Formula	Symmetry	Method	Bulk modulus B [GPa]
Pt3YP	#107	MACE-MPA-0 (machine-learned potential)	170
PbLi2Rb2O4	#12	GGA-PBEsol	62
NbZr2C2N	#139	MACE-MPA-0 (machine-learned potential)	275
IrGe	#194	GGA-PBEsol	209
Zn3HgTe4	#156	Stillinger-Weber (force field)	49
Al2Ga4P3As3	#115	PET-OMat-S (machine-learned potential)	69
Pd2AuIn	P4/mmm	r²SCAN	154
MnTi4	#87	GGA-PBEsol	134
ZrHfAsP	#186	GGA-PBEsol	143
InSiO3	#162	GGA-PBEsol	124
In2Ga3As2Sb3	R3m	PET-OMAD-S (machine-learned potential)	48
ZrLa2CaO6	#146	SevenNet-l3i5 (machine-learned potential)	102
SnVZr	#139	HSE	136
Cu2Au5Hg	#139	GGA-PBEsol	159
YScSi	P4/nmm	HSE	82
Pb2Be2P3Sb	#5	GGA-PBEsol	63
Ba3S2Se	#164	r²SCAN	43
InAg4Sr	#216	PET-OMat-S (machine-learned potential)	55
TaNbC	P31m	GGA-PBEsol	271
Ba2CaSbBr2Cl	P4/mmm	HSE	26
AlReB4	#191	HSE	268
Ca2RbBO3Br2	#155	SevenNet-l3i5 (machine-learned potential)	10
Ti2LaNaO6	#146	HSE	145
TiHfGe2Si2	#5	PET-OMAD-S (machine-learned potential)	125
BaZrV2O8	P-3m1	PBEsol+U	69
NiRu3Mo2	#156	HSE	299
half-Heusler BiMgLi	-	GGA-PBEsol	34
Hg2Cd3S4Se	R3m	PET-OMat-S (machine-learned potential)	50
Al4PN3	#221	HSE	203
CdIr2Y2	#71	PET-OMat-S (machine-learned potential)	109
MoTi2ZrGe2	#99	PET-OMat-S (machine-learned potential)	138
W3NbTa2C3	#156	GGA-PBEsol	296